First-principles data

## the reaction MoF6* → MoF5* + F* on Mo(321) precovered with 10.8 O per nm², 1.11 nm² cell
rev-vdW-DF2 results
remark: this method missed its lab check on clean surfaces' barriers; the layer rearranges into a higher form than its reference, and a lower one may exist; it may split as it lands; further bonds break past the saddle
reaction barrier measured from the adsorbed reactant: 0.26 eV

## A-type La<sub>2</sub>O<sub>3</sub>, C atom occupying an O lattice site (CO), μ<sub>tot</sub>(q = +4) = 0 μB, μ<sub>tot</sub>(q = +3) = 1 μB, q = +3 in a metastable atomic configuration
DD-r2SCAN results
remark: it has rearranged away from the named sites; one charge is never the lowest (negative U); such barriers missed their lab check, and real ones can be far lower
nonradiative electron capture barrier in the Marcus approximation, charge state +4 before capture: 0.14 eV